Relaxed structures from a DFT study of In on Si's site at the C core of the 90° Shockley partial in SiC (F-43m)

They can include metastable forms and reference structures, such as a clean host or a free molecule. Learned potentials proposed many of the starting structures, and made any amorphous part.

The defect in the dipole's cell (C288InSi287, net moment 1 μB), relaxed in r2SCAN:
576
Lattice="15.0888 -15.1411 0.0158 16.9147 15.1411 -0.0209 0 0 12.3218" pbc="T T T"
C 12.061 -10.412 0.011
Si 13.837 -9.779 0.009
C 13.828 -7.879 0.006
Si 15.609 -7.254 0.005
C 15.645 -5.362 0.005
C 20.928 -5.382 0.006
Si 22.702 -4.785 0.023
Si 6.601 -4.695 0.009
Si 17.431 -4.735 0.003
C 22.752 -2.903 0.025
C 27.85 -2.92 0.005
C 6.527 -2.8 0.005
C 12.19 -2.818 0.001
C 17.531 -2.846 0
Si 2.88 -2.199 0.009
Si 14.029 -2.198 0.003
C 2.631 -0.31 0.026
C 14.281 -0.313 0.004
Si 0.817 0.323 -0.002
Si 6.049 0.369 0.021
C 16.266 2.21 -0.003
Si 18.07 2.841 -0.007
Si 12.822 2.901 -0.001
C 18.149 4.732 0
C 23.547 4.68 0.028
C 12.865 4.764 0.005
Si 14.63 5.378 0.002
Si 19.95 5.351 0.004
Si 25.355 5.37 0.005
C 9.342 7.242 -0.002
C 14.637 7.254 0.006
C 19.967 7.252 0.001
Si 11.107 7.855 0.02
Si 16.403 7.886 -0.001
Si 21.759 7.884 0.006
C 11.084 9.714 0.048
C 16.367 9.772 -0.006
C 21.733 9.79 -0.005
Si 12.83 10.357 0.005
Si 18.131 10.406 -0.008
C 18.038 12.297 -0.017
Si 10.92 0.504 0.124
Si 23.493 2.739 0.061
Si 24.526 -2.319 0.173
C 25.058 -0.495 0.612
Si 8.8 0.513 1.18
C 26.611 -0.482 1.309
C 13.067 -12.94 1.542
Si 14.819 -12.298 1.548
C 14.745 -10.407 1.547
C 20.036 -10.366 1.531
Si 16.507 -9.771 1.546
C 16.494 -7.885 1.545
C 21.779 -7.881 1.539
C 11.152 -7.848 1.546
Si 18.262 -7.251 1.544
Si 12.937 -7.239 1.547
C 18.29 -5.372 1.543
C 7.548 -5.287 1.547
C 12.973 -5.338 1.547
Si 20.064 -4.757 1.546
Si 9.367 -4.66 1.51
Si 14.774 -4.726 1.546
C 20.138 -2.878 1.54
C 14.876 -2.833 1.548
C 9.407 -2.726 1.453
Si 11.33 -2.155 1.527
Si 16.692 -2.205 1.539
C 22.13 -0.41 1.49
C 16.922 -0.319 1.526
Si 18.748 0.309 1.499
Si 30.179 0.309 1.507
C 3.269 2.23 1.532
C 13.639 2.222 1.54
C 18.94 2.197 1.528
C 8.449 2.321 1.469
In 26.207 2.701 1.524
Si 20.775 2.799 1.535
Si 4.985 2.909 1.515
Si 15.42 2.851 1.54
Si 10.201 2.952 1.528
C 15.492 4.736 1.542
C 20.841 4.707 1.543
C 10.22 4.796 1.539
C 26.249 4.895 1.539
Si 6.699 5.407 1.509
Si 11.991 5.384 1.545
Si 17.275 5.367 1.54
C 17.291 7.257 1.54
C 22.668 7.253 1.548
Si 13.75 7.874 1.547
Si 19.073 7.888 1.54
C 13.717 9.747 1.548
C 19.044 9.785 1.535
Si 15.467 10.392 1.535
Si 20.823 10.427 1.534
C 15.379 12.273 1.522
Si 17.114 12.928 1.521
C 16.902 14.818 1.514
Si 11.132 -9.766 1.551
Si 23.549 -7.29 1.551
Si 7.545 -7.223 1.558
C 23.545 -5.445 1.559
Si 25.295 -4.833 1.626
C 3.829 -2.814 1.554
Si 21.91 -2.283 1.554
Si 26.971 -2.318 1.553
Si 5.611 -2.149 1.567
C 5.34 -0.259 1.61
C 11.734 -0.295 1.588
Si 3.479 0.347 1.561
Si 13.492 0.335 1.556
Si 22.657 5.322 1.567
C 11.99 7.243 1.557
C 25.267 -2.992 1.718
C 24.124 2.032 1.656
Si 23.865 0.209 1.86
C 9.087 -0.274 2.911
Si 8.594 -2.109 3.027
C 29.305 -0.352 3.015
Si 21.318 0.264 3.025
Si 27.438 0.262 2.997
Si 7.581 2.955 3.017
C 7.582 4.803 3.044
C 15.728 -12.927 3.087
Si 17.469 -12.283 3.09
C 12.057 -10.418 3.085
C 17.401 -10.401 3.086
Si 13.834 -9.783 3.085
Si 19.151 -9.758 3.081
C 13.829 -7.883 3.085
C 19.134 -7.888 3.083
C 8.432 -7.845 3.113
Si 15.609 -7.256 3.085
Si 20.896 -7.272 3.081
Si 10.237 -7.222 3.083
C 15.646 -5.365 3.084
C 20.903 -5.419 3.085
C 10.257 -5.291 3.073
Si 22.67 -4.847 3.093
Si 12.081 -4.701 3.086
Si 17.43 -4.736 3.083
Si 6.652 -4.639 3.094
C 22.671 -3.025 3.09
C 27.854 -2.906 3.101
C 12.16 -2.8 3.096
C 17.528 -2.849 3.081
C 6.648 -2.666 3.091
Si 2.871 -2.201 3.087
Si 14.02 -2.192 3.09
Si 19.318 -2.227 3.078
C 2.635 -0.308 3.086
C 14.282 -0.308 3.109
C 19.525 -0.34 3.059
Si 0.827 0.324 3.069
Si 16.095 0.324 3.084
Si 10.863 0.355 3.096
C 11.012 2.241 3.062
C 16.272 2.211 3.079
C 21.596 2.153 3.119
C 5.83 2.349 3.066
Si 18.076 2.839 3.075
Si 29.056 2.811 3.08
Si 12.789 2.859 3.077
C 12.845 4.736 3.084
C 18.154 4.733 3.079
C 23.544 4.68 3.127
Si 9.345 5.404 3.074
Si 14.619 5.364 3.082
Si 19.956 5.354 3.083
Si 25.356 5.366 3.084
C 14.63 7.243 3.085
C 9.34 7.253 3.083
C 19.977 7.263 3.08
Si 11.11 7.85 3.102
Si 16.399 7.881 3.08
Si 21.774 7.901 3.084
C 11.093 9.698 3.129
C 16.364 9.767 3.076
C 21.764 9.829 3.075
Si 12.83 10.36 3.093
Si 18.127 10.404 3.073
C 18.032 12.294 3.063
Si 14.474 12.911 3.056
Si 6.004 0.505 3.2
C 27.367 2.098 3.231
Si 23.47 2.742 3.193
Si 24.354 -2.349 3.27
C 23.833 -0.525 3.73
Si 8.117 0.519 4.266
C 22.291 -0.507 4.407
C 13.083 -12.937 4.636
Si 14.829 -12.299 4.633
C 14.744 -10.407 4.628
C 20.035 -10.363 4.63
Si 11.15 -9.786 4.623
Si 16.507 -9.772 4.626
C 11.141 -7.871 4.622
C 16.492 -7.886 4.626
C 21.78 -7.88 4.622
Si 12.935 -7.25 4.623
Si 18.26 -7.254 4.623
Si 23.549 -7.282 4.638
Si 7.54 -7.219 4.643
C 18.287 -5.376 4.624
C 23.545 -5.432 4.645
C 7.546 -5.288 4.639
C 12.97 -5.35 4.622
Si 20.06 -4.767 4.623
Si 9.363 -4.664 4.625
Si 14.773 -4.731 4.624
C 20.131 -2.895 4.622
C 3.814 -2.83 4.622
C 14.879 -2.84 4.624
C 9.401 -2.73 4.623
Si 21.903 -2.331 4.612
Si 26.959 -2.282 4.634
Si 5.581 -2.152 4.628
Si 16.692 -2.206 4.622
C 26.731 -0.408 4.555
C 16.922 -0.32 4.622
Si 3.425 0.342 4.64
Si 13.435 0.343 4.646
Si 18.728 0.314 4.606
Si 30.167 0.312 4.571
C 3.264 2.231 4.619
C 13.628 2.222 4.621
C 18.921 2.203 4.626
C 8.439 2.323 4.553
Si 15.418 2.848 4.618
Si 20.745 2.817 4.633
Si 26.366 2.792 4.647
Si 4.983 2.914 4.62
Si 10.195 2.91 4.598
C 15.49 4.734 4.622
C 20.832 4.72 4.63
C 26.282 4.711 4.618
C 10.216 4.77 4.609
Si 22.648 5.336 4.646
Si 6.7 5.405 4.595
Si 11.985 5.374 4.626
Si 17.274 5.364 4.62
C 11.988 7.236 4.638
C 17.29 7.254 4.62
C 22.662 7.261 4.632
Si 13.75 7.868 4.626
Si 19.072 7.884 4.619
C 13.72 9.739 4.627
C 19.04 9.779 4.613
Si 15.466 10.394 4.615
Si 20.818 10.418 4.613
C 15.377 12.28 4.603
Si 17.115 12.929 4.601
C 16.904 14.821 4.585
Si 25.302 -4.829 4.684
C 25.276 -2.984 4.741
Si 11.292 -2.157 4.651
C 5.185 -0.283 4.678
C 11.57 -0.269 4.693
C 24.557 2.136 4.734
Si 24.986 0.253 4.944
C 7.826 -0.284 5.979
Si 21.508 0.258 6.048
Si 8.322 -2.144 6.1
C 19.623 -0.34 6.103
C 29.367 -0.342 6.123
Si 27.565 0.261 6.08
C 21.68 2.156 6.139
C 5.879 2.259 6.144
Si 7.589 2.942 6.105
C 7.581 4.792 6.129
Si 9.346 5.392 6.149
C 18.038 12.297 6.145
Si 14.473 12.906 6.141
C 15.732 -12.927 6.173
Si 17.469 -12.281 6.173
C 12.058 -10.417 6.169
C 17.402 -10.396 6.167
Si 13.838 -9.781 6.168
Si 19.151 -9.74 6.163
C 8.441 -7.879 6.177
C 13.825 -7.883 6.167
C 19.141 -7.869 6.164
Si 15.608 -7.255 6.166
Si 20.908 -7.252 6.163
Si 10.24 -7.245 6.163
C 15.644 -5.363 6.166
C 20.928 -5.381 6.167
C 10.27 -5.327 6.152
Si 22.702 -4.785 6.184
Si 6.6 -4.694 6.174
Si 12.088 -4.719 6.162
Si 17.431 -4.735 6.164
C 22.752 -2.903 6.185
C 27.85 -2.924 6.169
C 6.526 -2.799 6.168
C 12.188 -2.822 6.163
C 17.534 -2.846 6.162
Si 2.88 -2.199 6.17
Si 14.028 -2.2 6.164
Si 19.334 -2.222 6.153
C 2.632 -0.309 6.188
C 14.28 -0.315 6.166
Si 0.819 0.324 6.161
Si 16.084 0.323 6.155
Si 6.049 0.37 6.181
C 16.263 2.211 6.162
C 27.271 2.154 6.186
C 11.063 2.345 6.154
Si 18.066 2.843 6.16
Si 23.546 2.751 6.221
Si 29.051 2.823 6.152
Si 12.821 2.901 6.16
C 18.148 4.733 6.163
C 23.548 4.68 6.188
C 12.864 4.764 6.166
Si 25.355 5.326 6.159
Si 14.629 5.379 6.163
Si 19.948 5.354 6.167
C 9.342 7.242 6.159
C 14.637 7.254 6.166
C 19.965 7.253 6.164
Si 11.107 7.853 6.181
Si 16.402 7.887 6.16
Si 21.756 7.884 6.167
C 11.084 9.712 6.209
C 16.367 9.772 6.156
C 21.732 9.79 6.157
Si 12.831 10.353 6.166
Si 18.13 10.407 6.153
Si 24.524 -2.325 6.331
Si 10.919 0.504 6.285
C 25.055 -0.505 6.766
Si 8.799 0.513 7.341
C 26.592 -0.501 7.474
C 9.406 -2.731 7.614
C 8.448 2.321 7.629
C 13.067 -12.938 7.703
Si 14.824 -12.296 7.708
C 14.745 -10.407 7.708
C 20.037 -10.365 7.692
Si 11.133 -9.81 7.711
Si 16.509 -9.77 7.707
C 11.131 -7.887 7.707
C 16.494 -7.884 7.706
C 21.779 -7.881 7.7
Si 12.929 -7.257 7.708
Si 23.549 -7.291 7.712
Si 7.545 -7.236 7.719
Si 18.263 -7.249 7.705
C 12.965 -5.352 7.708
C 18.292 -5.369 7.704
C 23.544 -5.446 7.72
C 7.549 -5.296 7.708
Si 20.068 -4.752 7.707
Si 9.365 -4.667 7.671
Si 14.77 -4.732 7.707
C 20.147 -2.87 7.701
C 3.829 -2.814 7.715
C 14.874 -2.837 7.709
Si 21.924 -2.272 7.715
Si 26.967 -2.333 7.714
Si 11.328 -2.158 7.688
Si 16.693 -2.206 7.701
Si 5.61 -2.147 7.728
C 22.167 -0.384 7.65
C 11.732 -0.297 7.749
C 16.926 -0.319 7.687
Si 3.482 0.348 7.721
Si 13.49 0.334 7.718
Si 18.755 0.311 7.66
Si 30.178 0.311 7.668
C 3.276 2.23 7.692
C 13.636 2.221 7.702
C 18.95 2.199 7.69
Si 26.276 2.723 7.706
Si 20.792 2.802 7.695
Si 4.989 2.91 7.675
Si 15.417 2.852 7.702
Si 10.201 2.952 7.688
C 15.491 4.737 7.703
C 20.843 4.708 7.704
C 26.244 4.666 7.698
C 10.22 4.796 7.7
Si 22.656 5.323 7.728
Si 6.7 5.407 7.67
Si 11.99 5.383 7.706
Si 17.273 5.369 7.702
C 11.99 7.242 7.718
C 17.29 7.258 7.701
C 22.666 7.251 7.709
Si 13.751 7.872 7.708
Si 19.071 7.889 7.701
C 13.718 9.745 7.709
C 19.043 9.786 7.696
Si 15.466 10.394 7.696
Si 20.822 10.427 7.695
C 15.376 12.279 7.683
Si 17.114 12.929 7.682
C 16.9 14.82 7.676
Si 25.294 -4.838 7.787
C 5.341 -0.258 7.771
C 24.381 2.105 7.817
C 25.264 -2.998 7.878
Si 23.92 0.231 8.03
C 9.086 -0.275 9.071
Si 27.399 0.261 9.117
C 15.739 -12.926 9.241
Si 17.476 -12.282 9.248
C 12.055 -10.425 9.248
C 17.403 -10.4 9.246
Si 13.836 -9.785 9.248
Si 19.153 -9.756 9.241
C 13.825 -7.887 9.247
C 19.135 -7.887 9.243
Si 15.608 -7.257 9.246
Si 20.897 -7.271 9.242
Si 10.236 -7.236 9.246
C 15.645 -5.366 9.245
C 20.905 -5.416 9.246
C 10.256 -5.301 9.232
Si 12.079 -4.707 9.248
Si 17.431 -4.736 9.244
C 17.531 -2.848 9.241
C 6.647 -2.666 9.25
Si 2.871 -2.201 9.247
Si 19.324 -2.224 9.239
Si 8.593 -2.11 9.187
C 2.637 -0.308 9.245
C 19.538 -0.336 9.217
C 29.287 -0.339 9.169
Si 0.831 0.324 9.228
Si 16.095 0.324 9.243
Si 21.337 0.268 9.18
C 11.011 2.241 9.223
C 16.271 2.211 9.237
C 27.249 2.158 9.195
C 5.831 2.35 9.228
Si 18.075 2.841 9.231
Si 29.042 2.812 9.217
Si 12.787 2.859 9.238
Si 7.582 2.955 9.179
C 12.845 4.736 9.245
C 18.154 4.734 9.238
C 7.583 4.803 9.205
Si 9.345 5.404 9.235
Si 14.619 5.365 9.243
Si 19.956 5.356 9.242
C 14.63 7.243 9.246
C 9.34 7.253 9.244
C 19.975 7.264 9.239
Si 16.398 7.882 9.241
Si 21.772 7.901 9.245
C 16.364 9.768 9.236
C 21.763 9.829 9.235
Si 18.127 10.404 9.233
C 18.033 12.294 9.223
Si 14.468 12.915 9.215
C 8.441 -7.882 9.256
Si 22.671 -4.845 9.253
Si 6.651 -4.639 9.251
C 22.675 -3.021 9.251
C 27.853 -2.911 9.26
C 12.159 -2.804 9.256
Si 14.019 -2.194 9.25
C 14.281 -0.309 9.268
Si 10.862 0.355 9.257
C 21.65 2.155 9.257
C 23.546 4.68 9.289
Si 25.356 5.322 9.251
Si 11.11 7.849 9.263
C 11.093 9.697 9.291
Si 12.831 10.356 9.254
Si 24.357 -2.347 9.432
Si 6.004 0.505 9.36
Si 23.537 2.753 9.351
C 23.84 -0.516 9.897
Si 8.117 0.519 10.429
C 22.296 -0.504 10.567
C 26.728 -0.408 10.69
Si 30.168 0.31 10.725
C 8.439 2.323 10.715
C 16.905 14.82 10.739
C 13.089 -12.938 10.76
Si 14.832 -12.298 10.776
C 14.745 -10.407 10.788
C 20.035 -10.363 10.79
Si 11.151 -9.786 10.794
Si 16.507 -9.771 10.787
C 11.141 -7.871 10.784
C 16.493 -7.885 10.786
C 21.78 -7.88 10.783
Si 12.935 -7.25 10.787
Si 18.26 -7.253 10.784
Si 23.549 -7.281 10.799
Si 7.54 -7.22 10.791
C 18.288 -5.375 10.785
C 23.545 -5.431 10.806
C 7.546 -5.288 10.787
C 12.971 -5.35 10.783
Si 20.061 -4.766 10.785
Si 25.302 -4.827 10.846
Si 9.363 -4.664 10.783
Si 14.774 -4.731 10.785
C 20.133 -2.894 10.783
C 3.814 -2.83 10.783
C 14.879 -2.84 10.784
C 9.4 -2.73 10.782
Si 21.906 -2.329 10.774
Si 26.958 -2.281 10.787
Si 5.582 -2.152 10.787
Si 11.292 -2.157 10.811
Si 16.693 -2.206 10.781
C 5.186 -0.283 10.838
C 16.923 -0.32 10.78
Si 3.425 0.342 10.801
Si 13.435 0.343 10.806
Si 18.73 0.314 10.761
C 3.265 2.231 10.78
C 13.628 2.222 10.781
C 18.926 2.203 10.772
Si 15.418 2.848 10.777
Si 20.752 2.816 10.774
Si 26.368 2.791 10.773
Si 4.983 2.914 10.782
Si 10.195 2.91 10.759
C 15.49 4.734 10.782
C 20.834 4.719 10.785
C 26.283 4.71 10.784
C 10.216 4.77 10.771
Si 22.649 5.336 10.812
Si 6.701 5.405 10.756
Si 11.985 5.374 10.787
Si 17.274 5.364 10.78
C 11.988 7.236 10.8
C 17.29 7.254 10.78
C 22.663 7.26 10.788
Si 13.75 7.868 10.788
Si 19.072 7.884 10.78
C 13.72 9.739 10.788
C 19.04 9.779 10.773
Si 15.466 10.394 10.775
Si 20.818 10.418 10.774
C 15.378 12.28 10.759
Si 17.116 12.929 10.76
C 25.276 -2.982 10.903
C 11.569 -0.269 10.853
C 24.561 2.139 10.908
Si 24.992 0.257 11.119
C 7.826 -0.284 12.14
C 27.401 2.091 12.142
Si 27.595 0.249 12.203
Si 21.492 0.255 12.21
C 15.724 -12.927 12.327
Si 17.464 -12.282 12.332
C 17.401 -10.396 12.328
Si 19.15 -9.74 12.323
C 19.14 -7.869 12.324
C 8.433 -7.843 12.32
Si 20.908 -7.252 12.323
Si 10.242 -7.231 12.325
C 10.272 -5.316 12.311
Si 12.091 -4.713 12.324
Si 19.33 -2.224 12.314
Si 8.322 -2.144 12.26
C 29.384 -0.358 12.278
C 19.613 -0.342 12.262
Si 16.085 0.323 12.313
C 21.64 2.153 12.281
C 5.878 2.259 12.306
C 11.064 2.345 12.315
Si 29.076 2.82 12.284
Si 7.588 2.941 12.267
C 7.581 4.792 12.291
Si 9.346 5.392 12.31
Si 14.48 12.901 12.3
